{"compound": "Sn₂Mn₂Sc", "space_group": "I4/mmm, #139", "method": "r2SCAN + spin-orbit coupling", "orbital magnetic moment of manganese with spins along c [Bohr magnetons]": 0.015, "orbital magnetic moment of tin with spins along c [Bohr magnetons]": 0.003, "Sc orbital magnetic moment (spin quantization axis along a) [Bohr magnetons]": -0.011, "Mn orbital magnetic moment (spin quantization axis along a) [Bohr magnetons]": 0.019, "Sn orbital magnetic moment (spin quantization axis along a) [Bohr magnetons]": 0.002}
{"compound": "CuAuAl2O4", "space_group": "P-6m2", "method": "r2SCAN + spin-orbit coupling", "remark": "The undoped crystal's own electrons and holes change the coefficient by 10 μV/K or more up to 10¹⁸ per cm³ at 900 K, and the second set's often at heavier doping and lower temperature too. Those values hang on the gap, and on giving electrons and holes the same relaxation time. r2SCAN usually makes a gap too narrow. HSE06 gives these bands a gap of 2.11 eV", "undoped electrical conductivity over relaxation time at 600 K [×10¹⁸ per Ω m s]": 3.7e-05}
{"compound": "monoclinic ZrO2", "space_group": "P21/c", "system": "Cl on O's site next to Si on Zr's site", "method": "HSE06", "remark": "Cl_O–Si_Zr(+5) can rearrange into a lower defect; Cl_O–Si_Zr(+5) may not be converged; the host may rearrange around Cl_O–Si_Zr(+3); the host may rearrange around Cl_O–Si_Zr(+5)", "(5+/3+) level relative to the valence band maximum [eV]": 0.28}
{"compound": "Os₂LaSi₂", "space_group": "I4/mmm, #139", "system": "189Os Mössbauer spectroscopy", "method": "r2SCAN", "Os IS (vs. 189Ir source) [mm/s]": 0.15, "signed quadrupole coupling constant (QCC) of Os [mm/s]": 14.37, "Vzz(Os) [×10²¹ V/m²]": 20.2, "electric field gradient asymmetry η at the osmium nucleus": 0.00}